- Th2BaRaO6 (Imm2, #44): hybrid DFT (HSE06) average volume per atom 18.5 Å³/atom